formula; case; functional; remark; initial-state B 1s binding-energy shift from the perfect crystal (mean over 9 atoms 3.4 Å from the defect's centre) [eV]; initial-state B 1s binding-energy shift from the perfect crystal (mean over 2 atoms 3.5 Å from the defect's centre) [eV]
cubic boron monoarsenide; antisite arsenic on the boron sublattice, q = +2; DFT (r2SCAN); such values missed their lab check, which had only other elements; 0.87; 0.88